Simulation summary

1. Cd2PdLa [Cmcm]: DFT (r2SCAN) bulk modulus 75 GPa
2. Bi2MoO6 [Aea2], Hf on Bi's site: the study of a defect in HSE06 (with r²SCAN's lattice and size correction) deepest defect energy level above the VBM or below the CBM, whichever is closer (DFT-HSE06) 0.34 eV, hafnium donor binding energy below the conduction band edge with the HSE06 hybrid functional 0.34 eV